First-principles data

| compound | symmetry | case | method | remark | result | experiment |
|---|---|---|---|---|---|---|
| rhombohedral BFO | R3c | biaxially strained by -1% in the (11-20) plane | PBEsol | - | hole effective mass (harmonic mean over directions) 3.016 m_e; maximum spin magnetic moment on a single atom 3.502 Bohr magnetons; strain energy per atom 1.210 meV per atom; mean in-plane normal stress in the tension-positive convention -1.620 GPa | unstrained BiFeO3 (R3c): ordered moment 3.75 μB (for Fe) |
| Mn4Co3Ni | Amm2 | - | r2SCAN | doubtful: a missing or small moment may come from starting with too little spin, or none | V/N 10.2 A^3/atom | - |
| Cu6In2BiSb | P-6m2 | - | vdW-DF | doubtful: it includes the strain energy of another functional's geometry | heat of formation 0.30 eV per atom | - |
| Zr4InBi | Cmmm | biaxially strained by +2% in the (100) plane | PBEsol | - | V/N 22.9 A^3/atom | - |
| C5N4 | R3c | - | rev-vdW-DF2 | - | theoretical minimum direct band gap 5.646 eV | - |
| Ba3As2Sb | P-62m | biaxially strained by -3.6% in the (10-10) plane | HSE06 | - | V/N 37.0 A^3/atom | - |
| V2CoAl | Immm | - | PBEsol | - | heat of formation -0.33 eV per atom | - |
| LiLa2AuO2Se2 | P-4m2 | - | MACE-MPA-0+D3(BJ) (machine-learned potential) | - | elastic constant C44 15.45 GPa; ν_H 0.338; longitudinal wave speed c_L in a polycrystal 3.739 km s⁻¹; transverse elastic wave velocity in the polycrystal 1.852 km s⁻¹; Debye temperature (elastic) 233.8 K | - |
| HfCoC2 | P4/nmm | - | r2SCAN | - | calculated density 11.01 g/cm³; average nearest-neighbour interatomic distance 1.771 Å; lattice constant a 3.325 Å; unit-cell parameter c 7.133 Å; mean distance d_avg of the 5 nearest atoms from the Hf site 2.323 Å | - |
| Cd4SnTe5 | R-3m | - | r2SCAN | - | lattice constant a 4.333 Å; unit-cell parameter c 53.12 Å; calculated density 6.957 g/cm³; average nearest-neighbour interatomic distance 3.038 Å | - |
| RuIrNi2Al4 | Pmm2 | +2.25% biaxial strain in the (001) plane, other dimensions held | TPSS | - | theoretical E_gap 0.00 eV | - |
| Ti2Rh4Ni2B | I4/mmm | - | PBEsol | - | lowest Γ-point phonon frequency excluding acoustic modes (imaginary reported as negative) 80.33 cm^-1 | - |